Relaxed structures from a DFT study of the reaction Sc-O + HF → Sc-F + H-O of one molecule with one Sc-O bond in amorphous Sc2O3

They can include metastable forms, forms that only their symmetry keeps from distorting, and reference structures, such as a clean host or a free molecule. Many lattices were held, and may come from another functional. Learned potentials proposed many of the starting structures, and made any amorphous part.

A cell of the film after the reaction (1 F, 1 H, 63 O and 42 Sc atoms), relaxed in r2SCAN+rVV10:
107
Lattice="10.9711 0.2395 -0.0408 0.2362 10.6933 0.0107 -0.0471 0.0091 10.8059" pbc="T T T"
O 3.994 6.931 0.263
Sc 2.364 2.506 0.394
O 7.067 4.109 0.472
O 7.39 7.457 0.498
O 3.762 4.238 0.607
Sc 0.263 5.478 0.663
Sc 5.476 8.138 0.926
Sc 8.379 2.451 1.004
Sc 0.592 10.627 1.036
O 4.057 1.688 1.244
O 0.955 3.748 1.23
Sc 8.188 5.654 1.214
O 6.706 1.386 1.294
Sc 9.112 8.556 1.371
O 2.281 9.348 1.446
Sc 5.401 3.186 1.549
O 1.662 6.684 1.557
O 5.203 9.979 1.738
O 9.777 1.335 1.918
O 9.887 6.706 1.87
Sc 3.658 5.883 2.047
O 1.533 1.245 2.119
O 9.312 4.059 2.155
O 10.716 9.449 2.362
Sc 3.397 10.733 2.49
O 7.947 9.405 2.721
Sc 0.107 2.744 2.762
O 5.179 7.3 2.761
O 4.804 4.514 3.024
Sc 6.115 0.46 3.116
Sc 1.424 8.094 3.073
O 7.68 6.18 3.176
O 6.209 2.569 3.49
F 2.355 3.527 3.648
Sc 9.588 10.692 3.609
Sc 9.594 5.638 3.779
O 2.807 6.585 3.838
Sc 6.984 8.005 3.847
H 0.747 0.813 3.96
O 4.172 0.915 4.032
O 2.819 9.371 4.043
Sc 6.449 4.856 4.174
O 10.954 1.525 4.307
O 0.223 6.885 4.334
O 11.006 4.34 4.375
O 7.616 0.505 4.539
Sc 4.161 2.926 4.621
Sc 4.221 7.794 4.614
O 5.693 9.312 4.701
O 8.305 4.16 4.845
Sc 1.672 5.269 4.866
Sc 7.358 2.357 5.341
O 10.413 9.975 5.28
O 5.932 6.414 5.425
O 8.158 8.275 5.462
O 5.754 3.644 5.742
Sc 10.197 8.073 5.75
Sc 3.569 10.534 5.742
O 3.338 4.553 5.801
O 9.551 6.08 6.141
Sc 9.93 3.944 6.169
Sc 6.903 9.923 6.344
Sc 10.874 0.891 6.352
O 3.442 1.929 6.351
O 3.471 8.233 6.407
O 9.022 2.143 6.564
O 6.571 1.284 6.845
Sc 7.667 6.7 6.822
O 1.253 5.455 6.949
O 1.927 10.61 6.943
O 0.583 2.546 7.03
Sc 5.043 5.07 7.024
O 4.963 10.315 7.204
Sc 2.367 3.467 7.282
O 0.252 7.948 7.54
Sc 2.183 7.274 7.59
O 6.497 8.129 7.617
Sc 4.833 1.649 7.945
O 6.917 5.156 7.936
O 8.279 10.001 7.965
O 9.786 4.343 8.157
O 3.953 6.396 8.248
Sc 4.663 8.574 8.195
O 10.373 0.663 8.325
Sc 8.044 1.249 8.287
O 4.194 3.724 8.342
Sc 10.567 6.201 8.276
O 8.935 7.404 8.45
Sc 10.153 9.424 8.807
Sc 10.869 2.704 8.972
O 2.811 8.728 9.007
Sc 2.031 10.608 8.954
O 1.733 3.605 9.331
Sc 8.09 4.383 9.34
O 6.293 1.497 9.382
Sc 7.515 8.537 9.399
O 3.535 0.903 9.453
Sc 3.252 5.089 9.68
O 1.239 6.317 9.696
O 8.905 2.525 9.831
O 5.65 9.238 9.965
O 0.659 9.338 10.201
O 0.918 1.269 10.335
O 9.421 5.503 10.371
O 8.96 9.523 10.471
Sc 5.194 0.508 10.748
Sc 2.106 7.961 10.773

A cell of the film with the gas or its products, at a minimum along the reaction's path (1 F, 1 H, 63 O and 42 Sc atoms), relaxed in r2SCAN+rVV10:
107
Lattice="10.9711 0.2395 -0.0408 0.2362 10.6933 0.0107 -0.0471 0.0091 10.8059" pbc="T T T"
Sc 5.184 0.499 -0.002
Sc 2.181 8.017 0.018
O 4.021 6.966 0.287
Sc 2.282 2.6 0.499
O 7.078 4.126 0.5
O 7.429 7.467 0.501
O 3.805 4.281 0.63
Sc 0.329 5.475 0.739
Sc 8.351 2.475 1.039
Sc 5.516 8.157 0.956
Sc 0.58 10.666 1.049
Sc 8.229 5.667 1.207
O 6.661 1.395 1.313
O 4.001 1.727 1.299
Sc 9.141 8.597 1.391
O 1.065 3.85 1.541
O 2.27 9.44 1.48
Sc 5.396 3.186 1.559
O 1.695 6.752 1.582
O 5.146 9.988 1.775
O 9.747 1.323 1.907
O 9.924 6.721 1.89
O 1.472 1.317 2.138
Sc 3.668 5.898 2.067
O 9.317 4.051 2.195
O 10.714 9.489 2.367
Sc 3.103 0.123 2.574
O 7.894 9.423 2.697
O 5.232 7.218 2.765
Sc 10.932 2.844 2.892
Sc 6.13 0.424 3.135
O 4.679 4.405 3.118
Sc 1.433 8.156 3.09
O 7.728 6.178 3.182
O 6.345 2.633 3.503
Sc 9.583 10.805 3.678
Sc 9.654 5.64 3.779
O 2.818 6.565 3.845
Sc 7.033 8.003 3.854
O 2.937 9.271 4.013
O 4.298 0.914 4.09
Sc 6.523 4.824 4.157
O 0.236 6.95 4.345
O 0.219 4.142 4.411
O 7.555 0.415 4.639
O 9.988 1.89 4.556
Sc 4.367 2.915 4.648
Sc 4.29 7.694 4.621
O 5.703 9.235 4.723
F 1.701 1.062 4.799
O 8.34 4.25 4.893
Sc 1.626 5.454 5
O 10.615 9.983 5.182
Sc 7.538 2.32 5.391
O 5.959 6.363 5.437
O 8.21 8.275 5.465
O 3.251 4.416 5.643
Sc 3.541 10.345 5.704
O 5.822 3.615 5.791
Sc 10.224 8.13 5.763
H 2.539 1.735 5.978
Sc 0.111 0.686 6.198
Sc 9.966 3.924 6.163
O 9.667 6.094 6.155
Sc 6.906 9.94 6.344
O 3.394 1.961 6.421
O 3.505 8.215 6.404
Sc 7.743 6.695 6.828
O 6.553 1.282 6.859
O 8.841 2.448 6.978
O 0.664 2.577 6.999
O 2.025 10.515 7.022
Sc 5.126 5.077 7.057
O 1.373 5.545 7.053
O 4.97 10.31 7.199
Sc 2.333 3.643 7.376
O 0.276 7.992 7.558
O 6.54 8.115 7.623
Sc 2.218 7.385 7.683
Sc 4.834 1.627 7.999
O 6.946 5.184 7.963
O 8.307 10.014 7.963
O 10.488 0.674 8.198
O 9.918 4.41 8.184
O 4.004 6.413 8.246
Sc 4.726 8.594 8.222
O 4.194 3.75 8.324
Sc 10.631 6.251 8.342
Sc 7.965 1.265 8.368
O 8.961 7.39 8.458
Sc 10.191 9.504 8.783
Sc 10.823 2.648 8.911
Sc 2.042 10.635 8.993
O 2.888 8.764 9.073
Sc 8.193 4.38 9.302
O 6.236 1.528 9.434
O 1.73 3.701 9.419
Sc 7.563 8.54 9.409
O 3.557 0.894 9.47
Sc 3.294 5.162 9.724
O 1.304 6.389 9.74
O 8.917 2.522 9.875
O 5.7 9.256 9.993
O 0.69 9.391 10.198
O 0.899 1.343 10.344
O 9.488 5.489 10.405
O 9.001 9.55 10.47

A cell of the film after the reaction (1 F, 1 H, 63 O and 42 Sc atoms), relaxed in r2SCAN+rVV10:
107
Lattice="10.9711 0.2395 -0.0408 0.2362 10.6933 0.0107 -0.0471 0.0091 10.8059" pbc="T T T"
Sc 5.187 0.498 0.019
Sc 2.179 8.021 0.021
O 4.013 6.97 0.299
Sc 2.276 2.605 0.497
O 7.071 4.123 0.507
O 7.423 7.479 0.512
O 3.801 4.281 0.64
Sc 0.313 5.49 0.743
Sc 8.341 2.476 1.042
Sc 5.505 8.161 0.969
Sc 0.562 10.671 1.049
Sc 8.211 5.672 1.211
O 6.655 1.394 1.334
O 3.992 1.727 1.314
Sc 9.134 8.607 1.4
O 1.058 3.867 1.532
O 2.262 9.459 1.478
Sc 5.386 3.183 1.586
O 1.685 6.764 1.587
O 5.14 9.992 1.79
O 9.734 1.327 1.92
O 9.908 6.729 1.901
O 1.457 1.34 2.11
Sc 3.657 5.889 2.074
O 9.308 4.058 2.194
O 10.711 9.495 2.377
Sc 3.075 0.146 2.584
O 7.888 9.426 2.713
O 5.226 7.205 2.776
Sc 10.922 2.861 2.879
Sc 6.14 0.426 3.141
O 4.648 4.387 3.144
Sc 1.435 8.159 3.093
O 7.709 6.172 3.189
O 6.36 2.645 3.515
Sc 9.592 10.813 3.693
Sc 9.637 5.648 3.784
O 2.805 6.549 3.851
Sc 7.024 8.002 3.864
O 2.984 9.229 3.982
O 4.322 0.912 4.099
Sc 6.503 4.809 4.167
O 0.23 6.958 4.349
O 0.206 4.152 4.404
O 10.015 1.898 4.563
Sc 4.289 7.656 4.635
O 7.563 0.423 4.655
F 1.741 0.896 4.683
Sc 4.312 2.902 4.703
O 5.691 9.228 4.747
O 8.329 4.257 4.907
Sc 1.605 5.456 5.005
O 10.643 9.991 5.192
Sc 7.526 2.329 5.41
O 5.957 6.36 5.453
O 8.215 8.279 5.465
Sc 3.621 10.341 5.617
O 3.244 4.421 5.656
O 5.799 3.605 5.81
Sc 10.231 8.142 5.77
Sc 0.194 0.711 6.138
Sc 9.96 3.933 6.171
O 9.672 6.102 6.165
O 3.488 8.238 6.405
Sc 6.92 9.946 6.358
O 3.399 1.962 6.509
H 2.658 1.293 6.753
Sc 7.749 6.706 6.835
O 6.568 1.29 6.882
O 8.824 2.485 7.011
O 0.655 2.601 6.978
O 2.169 10.713 7.039
Sc 5.142 5.084 7.084
O 1.372 5.551 7.055
O 4.994 10.323 7.193
Sc 2.342 3.635 7.36
O 0.307 8.019 7.552
O 6.544 8.123 7.635
Sc 2.235 7.367 7.688
Sc 4.869 1.647 8.031
O 6.966 5.192 7.971
O 8.318 10.023 7.969
O 10.551 0.658 8.156
O 9.937 4.422 8.198
Sc 4.726 8.625 8.22
Sc 10.638 6.263 8.34
O 4.015 6.423 8.255
Sc 7.973 1.27 8.385
O 4.212 3.771 8.353
O 8.983 7.423 8.452
Sc 10.198 9.51 8.775
Sc 10.834 2.644 8.89
Sc 2.046 10.642 9.028
O 2.88 8.772 9.068
Sc 8.209 4.37 9.303
O 1.738 3.689 9.409
Sc 7.567 8.549 9.421
O 3.569 0.897 9.487
O 6.267 1.531 9.471
Sc 3.297 5.155 9.728
O 1.303 6.388 9.746
O 8.942 2.517 9.886
O 5.697 9.261 10.003
O 0.684 9.391 10.205
O 0.894 1.343 10.34
O 9.471 5.506 10.409
O 9.004 9.564 10.478

A cell of the film after the reaction (1 F, 1 H, 63 O and 42 Sc atoms), relaxed in r2SCAN+rVV10:
107
Lattice="10.9711 0.2395 -0.0408 0.2362 10.6933 0.0107 -0.0471 0.0091 10.8059" pbc="T T T"
O 4.032 6.965 0.234
Sc 2.303 2.585 0.465
O 7.076 4.134 0.453
O 7.416 7.476 0.482
O 3.779 4.273 0.623
Sc 0.299 5.497 0.661
Sc 5.514 8.169 0.929
Sc 8.394 2.486 1.008
Sc 0.604 10.658 1.018
O 4.034 1.721 1.246
Sc 8.212 5.669 1.207
O 6.699 1.412 1.292
O 0.952 3.805 1.34
Sc 9.133 8.603 1.383
O 2.298 9.399 1.42
Sc 5.417 3.198 1.536
O 1.698 6.732 1.514
O 5.192 10.008 1.74
O 9.789 1.34 1.849
O 9.91 6.729 1.862
Sc 3.683 5.9 2.016
O 1.514 1.274 2.135
O 9.278 4.063 2.174
O 10.732 9.487 2.354
Sc 3.143 0.075 2.484
O 5.212 7.281 2.743
O 7.893 9.43 2.684
Sc 0.058 2.656 2.878
O 4.796 4.499 3.047
Sc 1.442 8.118 3.043
Sc 6.144 0.469 3.104
O 7.696 6.199 3.179
O 6.25 2.585 3.494
Sc 9.648 10.821 3.64
F 2.357 3.451 3.746
Sc 9.627 5.667 3.76
O 2.819 6.551 3.787
Sc 7.013 8.03 3.841
O 2.904 9.286 3.976
O 4.197 0.916 4.073
Sc 6.504 4.83 4.166
O 0.262 6.908 4.314
O 10.321 1.799 4.435
O 11.034 4.405 4.369
O 7.591 0.462 4.592
Sc 4.203 2.965 4.583
Sc 4.289 7.62 4.612
O 5.663 9.258 4.741
Sc 1.695 5.279 4.845
O 8.309 4.187 4.884
O 10.555 9.986 5.222
Sc 7.428 2.337 5.377
O 5.959 6.393 5.42
O 8.197 8.298 5.448
Sc 3.711 10.288 5.605
Sc 10.242 8.103 5.719
O 5.767 3.609 5.759
O 3.39 4.619 5.803
Sc 9.951 3.932 6.13
O 9.599 6.106 6.134
Sc 10.888 0.968 6.221
Sc 6.938 9.938 6.343
O 3.352 2.021 6.411
O 3.509 8.229 6.37
H 2.578 1.352 6.564
O 1.836 0.095 6.77
O 8.979 2.232 6.785
Sc 7.717 6.715 6.812
O 6.566 1.295 6.868
O 1.288 5.503 6.941
O 0.653 2.6 6.996
Sc 5.091 5.07 7.035
O 4.994 10.326 7.189
Sc 2.332 3.665 7.351
O 0.298 7.994 7.51
Sc 2.216 7.301 7.589
O 6.535 8.141 7.616
O 6.96 5.181 7.931
Sc 4.844 1.677 7.976
O 8.32 10.032 7.961
O 9.848 4.384 8.144
O 10.556 0.64 8.242
O 3.993 6.427 8.241
Sc 4.705 8.604 8.205
Sc 7.996 1.272 8.339
Sc 10.602 6.232 8.263
O 4.204 3.763 8.361
O 8.978 7.433 8.438
Sc 10.19 9.452 8.777
Sc 10.864 2.697 8.921
Sc 2.011 10.652 8.89
O 2.824 8.784 8.951
Sc 8.146 4.398 9.317
O 3.55 0.885 9.402
O 6.258 1.555 9.413
O 1.72 3.694 9.37
Sc 7.556 8.547 9.403
Sc 3.3 5.159 9.71
O 1.293 6.376 9.662
O 8.931 2.529 9.825
O 5.684 9.266 9.966
O 0.69 9.377 10.173
O 0.946 1.317 10.315
O 9.453 5.514 10.369
O 8.998 9.545 10.46
Sc 2.137 8.019 10.745
Sc 5.162 0.527 10.759

A cell of the film after the reaction (1 F, 1 H, 63 O and 42 Sc atoms), relaxed in r2SCAN+rVV10:
107
Lattice="10.6758 -0.2415 -0.0293 -0.237 10.7032 0.0977 -0.0267 0.1003 10.9111" pbc="T T T"
Sc 8.112 1.68 0.004
O 1.962 0.497 0.092
Sc 3.31 2.081 0.054
Sc 6.205 4.126 0.143
Sc 9.222 8.698 0.072
O 2.532 8.845 0.223
O 9.637 -0.007 0.284
Sc 5.525 10.168 0.396
Sc 8.887 5.35 0.59
O 1.787 6.253 0.663
O 2.679 3.792 0.867
Sc 6.156 7.147 0.932
F 0.658 2.394 1.2
O 8.042 3.454 1.15
H 9.611 0.267 1.293
O 9.772 7.196 1.339
Sc 3.549 5.491 1.371
O 6.555 0.966 1.516
O 10.487 4.56 1.583
O 7.433 8.745 1.562
Sc 2.55 10.209 1.754
O 3.596 1.53 2.041
O 5.335 3.927 2.063
O 7.456 5.954 2.114
O 4.438 9.546 2.253
Sc 9.672 2.88 2.444
Sc 0.829 6.468 2.421
O 9.157 0.831 2.506
O 4.888 6.675 2.454
Sc 2.256 3.024 2.754
Sc 5.341 2.033 3.03
O 2.227 5.095 2.966
Sc 8.557 7.449 3.004
Sc 7.235 10.312 3.034
O 1.384 10.488 3.346
Sc 6.074 5.259 3.515
O 0.584 2.351 3.622
O 2.258 7.548 3.719
Sc 4.311 8.178 3.735
Sc 10.417 0.05 3.913
O 10.202 6.699 3.967
O 8.766 9.209 4.036
O 6.825 1.021 4.234
O 3.489 3.473 4.311
O 9.096 3.514 4.29
O 6.17 9.035 4.464
O 4.357 1.114 4.775
Sc 2.863 5.356 4.846
O 7.622 6.368 4.751
O 6.165 3.624 4.87
Sc 2.588 0.063 5.014
O 4.846 6.158 5.08
O 0.776 4.898 5.293
Sc 9.353 5.309 5.307
Sc 0.911 7.767 5.305
Sc 7.759 2.337 5.506
Sc 0.169 2.965 5.457
O 3.7 9.269 5.524
O 9.535 1.077 5.565
O 0.651 9.678 5.707
Sc 5.448 10.538 5.736
Sc 7.514 8.204 5.855
O 1.503 1.496 5.971
Sc 4.423 2.859 5.968
O 2.358 6.766 6.357
Sc 6.364 5.244 6.534
O 8.233 4.088 6.701
O 10.371 6.499 6.761
Sc 10.578 -0.102 6.986
O 6.775 1.092 6.969
O 2.923 4.093 6.961
Sc 3.916 7.856 7.003
O 8.89 9.102 7.032
O 6.029 8.976 7.233
Sc 1.177 5.316 7.339
O 7.573 6.709 7.4
O 3.978 1.487 7.514
O 0.196 3.492 7.53
O 5.478 3.759 7.527
Sc 2.123 2.28 7.728
O 4.972 6.332 7.886
Sc 9.359 7.301 8.318
Sc 7.58 10.304 8.277
O 1.37 0.455 8.419
O 9.452 0.676 8.512
O 2.876 8.531 8.492
Sc 9.087 3.672 8.586
Sc 5.684 1.909 8.704
Sc 4.015 4.806 8.792
Sc 6.333 7.408 8.959
O 2.08 5.575 9.141
O 8.015 8.548 9.438
O 7.298 3.09 9.549
O 9.807 5.376 9.502
Sc 2.642 10.232 9.535
O 1.847 2.842 9.626
O -0.032 8.422 9.661
O 6.949 0.47 9.78
Sc 0.319 1.362 10.007
O 4.725 3.243 9.988
Sc 1.774 7.532 9.964
O 4.421 0.61 10.124
O 9.864 2.79 10.227
O 7.21 6.089 10.419
O 5.476 8.48 10.423
Sc 0.957 4.414 10.706
O 4.742 5.747 10.699

A cell of the film after the gas was taken out (63 O and 42 Sc atoms), relaxed in r2SCAN+rVV10:
105
Lattice="10.6758 -0.2415 -0.0293 -0.237 10.7032 0.0977 -0.0267 0.1003 10.9111" pbc="T T T"
O 9.532 -0.151 -0.015
Sc 3.252 2.111 0.061
O 2.438 8.987 0.142
O 1.842 0.642 0.174
Sc 8.173 1.477 0.238
Sc 6.228 4.008 0.215
Sc 5.478 10.114 0.412
Sc 8.9 5.359 0.62
O 1.87 6.344 0.717
O 2.501 3.738 0.926
Sc 6.156 7.101 0.893
O 8.008 3.494 1.204
Sc 3.56 5.442 1.356
O 9.769 7.153 1.409
O 6.489 0.94 1.538
O 7.349 8.733 1.522
O 10.541 4.539 1.557
Sc 2.529 10.258 1.725
O 3.6 1.542 2.064
O 5.275 3.88 2.113
O 7.424 5.923 2.085
O 4.375 9.527 2.249
O 9.046 1.013 2.333
O 4.87 6.653 2.441
Sc 9.542 2.999 2.46
Sc 0.849 6.46 2.466
Sc 2.399 3.073 2.856
O 2.328 5.126 2.99
Sc 8.557 7.442 3.018
Sc 7.26 10.314 2.997
Sc 5.357 1.982 3.051
O 0.591 2.437 3.349
O 1.379 10.483 3.33
Sc 6.062 5.267 3.542
Sc 10.388 0.178 3.604
Sc 4.31 8.165 3.73
O 2.25 7.523 3.816
O 8.872 9.297 3.795
O 10.182 6.705 4.03
O 6.845 1.013 4.238
O 9.1 3.59 4.329
O 3.504 3.514 4.445
O 6.216 9.025 4.434
O 7.619 6.353 4.736
O 4.357 1.106 4.8
O 6.183 3.638 4.929
Sc 2.893 5.418 4.897
Sc 2.573 0.005 4.997
O 4.861 6.203 5.103
O 9.595 1.156 5.329
Sc 0.244 3.012 5.32
O 0.803 4.958 5.291
Sc 9.321 5.338 5.4
Sc 0.884 7.735 5.387
Sc 7.778 2.339 5.52
O 3.741 9.253 5.507
Sc 5.467 10.527 5.717
O 0.727 9.64 5.802
O 1.539 1.532 5.857
Sc 7.463 8.205 5.902
Sc 4.441 2.804 6.053
O 2.351 6.758 6.437
Sc 6.365 5.206 6.582
Sc 10.526 -0.017 6.787
O 8.232 4.039 6.809
O 8.704 9.442 6.782
O 10.332 6.463 6.884
O 6.696 1.138 6.968
O 2.94 4.083 7.028
Sc 3.918 7.865 7.013
O 5.971 8.976 7.243
O 0.222 3.448 7.413
Sc 1.169 5.286 7.382
O 7.56 6.711 7.357
O 3.915 1.446 7.622
O 5.479 3.736 7.6
Sc 2.056 2.278 7.708
O 4.979 6.336 7.917
O 9.356 1.091 8.281
Sc 7.607 10.413 8.259
O 1.256 0.42 8.36
O 2.874 8.596 8.481
Sc 9.099 3.246 8.594
Sc 9.257 6.871 8.572
Sc 5.677 1.876 8.802
Sc 4.039 4.787 8.792
Sc 6.338 7.544 8.9
O 2.105 5.601 9.179
O 8.049 8.633 9.241
Sc 2.629 10.311 9.441
O 9.866 5.09 9.513
O 1.824 2.868 9.585
O 7.334 2.986 9.668
O -0.131 8.144 9.735
O 6.919 0.43 9.821
Sc 0.225 1.229 9.967
O 4.71 3.235 10.044
Sc 1.775 7.573 9.969
O 4.372 0.611 10.207
O 7.48 6.341 10.322
O 5.415 8.447 10.413
O 9.984 2.654 10.543
Sc 0.911 4.444 10.623
O 4.914 5.695 10.757
Sc 9.059 8.745 10.961

A cell of the film after the reaction (1 F, 1 H, 63 O and 42 Sc atoms), relaxed in r2SCAN+rVV10:
107
Lattice="10.9711 0.2395 -0.0408 0.2362 10.6933 0.0107 -0.0471 0.0091 10.8059" pbc="T T T"
O 4.005 7.049 0.297
O 7.147 4.174 0.508
O 3.845 4.271 0.469
O 7.423 7.498 0.475
Sc 2.3 2.681 0.697
Sc 0.277 5.191 0.93
Sc 0.384 0.011 1.043
Sc 8.435 2.531 1.029
Sc 5.513 8.182 0.986
Sc 8.218 5.774 1.197
O 6.754 1.433 1.272
O 4.057 1.765 1.304
O 1.542 6.716 1.337
Sc 9.127 8.665 1.424
O 2.266 9.4 1.427
Sc 5.444 3.234 1.475
O 5.18 10.028 1.718
O 9.821 1.434 1.948
Sc 3.628 5.874 1.919
O 9.87 6.808 1.928
O 1.44 3.997 2.035
O 9.597 4.19 2.031
O 1.539 1.298 2.242
O 10.697 9.58 2.402
Sc 3.393 10.701 2.533
O 7.816 9.411 2.7
O 5.215 7.27 2.794
Sc 6.195 0.432 3.045
Sc 0.131 2.692 3.047
O 4.72 4.461 2.977
Sc 1.42 8.167 2.971
O 7.666 6.137 3.158
O 6.297 2.624 3.475
O 2.764 6.667 3.546
Sc 9.431 0.242 3.695
Sc 9.603 5.724 3.748
Sc 6.923 7.988 3.893
O 4.32 0.794 3.996
O 2.817 9.33 4.036
Sc 6.403 4.852 4.153
Sc 4.286 2.751 4.438
O 10.977 4.485 4.445
O 0.256 6.986 4.359
O 7.601 0.511 4.591
O 10.365 1.901 4.584
O 2.492 3.568 4.738
Sc 1.74 5.404 4.655
Sc 4.154 7.584 4.74
O 5.657 9.213 4.809
O 8.241 4.188 4.897
O 10.512 10.085 5.289
Sc 7.333 2.373 5.393
O 5.996 6.43 5.443
O 8.193 8.279 5.478
O 5.553 3.728 5.724
Sc 10.216 8.246 5.723
Sc 3.655 10.425 5.733
O 3.204 5.926 6
O 9.581 6.111 6.012
Sc 9.898 3.808 6.106
H 10.534 6.032 6.216
O 3.615 1.835 6.264
Sc 6.911 9.951 6.348
Sc 10.906 0.973 6.374
O 3.565 8.446 6.46
Sc 2.411 3.308 6.718
O 8.921 2.221 6.789
O 6.561 1.335 6.881
F 0.986 5.291 6.91
Sc 7.668 6.748 6.872
O 1.977 10.723 6.906
Sc 4.977 5.262 7.032
O 0.631 2.606 7.187
O 5.057 10.369 7.263
Sc 2.309 7.275 7.491
O 0.28 7.888 7.49
O 6.531 8.148 7.649
Sc 4.815 1.675 7.937
O 6.862 5.197 7.961
O 8.32 10.037 7.966
O 3.787 3.849 8.139
O 9.754 4.458 8.103
Sc 4.699 8.673 8.284
O 10.457 0.699 8.36
Sc 8.004 1.284 8.366
O 4.1 6.534 8.402
O 8.96 7.402 8.459
Sc 10.586 6.218 8.635
Sc 10.208 9.475 8.79
Sc 2.031 10.704 8.932
O 2.82 8.851 8.954
Sc 10.869 2.818 9.091
Sc 8.103 4.444 9.317
O 3.582 0.916 9.42
O 6.255 1.675 9.418
O 1.511 6.471 9.364
Sc 7.557 8.585 9.423
Sc 3.148 5.171 9.621
O 8.933 2.595 9.871
O 5.727 9.319 10.01
O 1.15 3.996 10.105
O 0.671 9.415 10.202
O 1.012 1.383 10.405
O 9.501 5.581 10.373
O 9.007 9.572 10.47
Sc 5.166 0.574 10.742
Sc 2.117 8.024 10.686

A cell of the film with the gas or its products, at a minimum along the reaction's path (1 F, 1 H, 63 O and 42 Sc atoms), relaxed in r2SCAN+rVV10:
107
Lattice="10.5868 -0.1743 -0.2127 -0.1764 10.6296 -0.2888 -0.2137 -0.2907 10.9899" pbc="T T T"
Sc 6.344 2.775 -0.188
O 7.731 7.992 -0.13
O 2.129 1.673 0.106
O 9.985 1.938 0.145
Sc 1.282 5.851 0.135
Sc 6.802 5.975 0.226
Sc 5.435 10.449 0.204
O 2.385 4.191 0.622
O 7.629 4.036 0.692
Sc 3.948 7.629 0.673
O 10.344 4.622 0.89
O 4.842 3.3 1.149
Sc 2.583 -0.043 1.211
O 6.958 1.224 1.157
O 9.182 9.898 1.265
Sc 0.975 2.958 1.539
O 5.156 6.142 1.609
O 2.476 6.464 1.668
O 5.709 8.954 1.682
Sc 7.71 8.576 1.819
O 4.374 0.683 2.011
Sc 8.809 1.363 2.05
O 7.826 6.456 2.095
Sc 8.745 4.474 2.245
O 2.894 8.966 2.237
Sc 3.681 4.703 2.267
O 1.433 0.914 2.679
Sc 5.728 2.159 2.711
O 10.022 2.844 2.698
O 0.155 8.186 2.987
O 7.49 3.008 3.203
O 1.967 3.714 3.227
Sc 4.387 9.932 3.236
Sc 0.008 10.129 3.192
Sc 5.894 6.871 3.391
Sc 2.054 7.38 3.404
O 4.616 3.402 3.729
O 9.117 0.396 3.82
Sc 9.463 6.973 3.921
O 7.647 8.272 3.882
O 3.97 6.09 4.025
Sc 2.566 2.022 4.148
O 9.088 5.026 4.123
O 6.021 0.633 4.39
O 0.863 6.085 4.469
O 5.096 8.499 4.457
Sc 0.312 4.023 4.569
O 3.44 0.31 4.931
O 6.483 5.661 4.933
Sc 7.672 3.828 5.04
Sc 6.756 9.646 5.213
O 0.261 10.017 5.316
O 9.359 2.866 5.428
Sc 4.606 4.668 5.376
O 2.401 8.127 5.384
O 1.099 2.041 5.455
Sc 9.789 0.884 5.583
O 3.509 3.051 5.81
O 9.346 7.3 5.825
Sc 4.957 1.549 5.984
Sc 4.284 7.687 6.178
Sc 2.113 10.037 6.17
O 8.381 10.105 6.343
O 6.112 3.293 6.356
Sc 1.454 6.428 6.362
Sc 7.5 6.669 6.441
O 0.912 4.46 6.628
O 6.236 8.265 6.743
O 3.427 5.919 6.815
O 8.434 4.825 7.07
Sc 9.816 8.833 7.079
O 6.005 0.344 7.195
Sc 2.268 2.867 7.27
Sc 9.953 3.443 7.309
F 8.868 1.705 7.426
O 3.364 1.028 7.477
O 3.423 8.839 7.679
O 5.905 5.952 7.759
H 0.85 1.016 7.947
O 0.605 7.376 7.939
O 0.947 10.05 7.972
Sc 6.756 4.142 8.232
O 8.404 7.636 8.222
O 0.665 1.942 8.292
Sc 7.679 0.362 8.429
Sc 4.58 -0.125 8.607
Sc 9.565 6.062 8.709
O 2.951 3.828 8.833
Sc 4.05 5.553 8.876
Sc 6.493 7.789 8.969
O 9.089 10.044 9
Sc 1.882 8.451 9.204
O 7.485 2.353 9.272
O -0.161 4.421 9.349
O 6.152 9.769 9.313
O 7.921 5.189 9.643
O 5.358 4.132 9.773
Sc 0.346 0.679 10.01
O 2.561 6.62 9.99
O 5.149 6.849 10.149
O 4.69 1.149 10.165
Sc 9.005 3.475 10.382
Sc 3.32 2.735 10.494
O -0.246 7.041 10.549
Sc 9.347 8.602 10.467
O 3.453 9.231 10.541
O 0.734 9.541 10.64
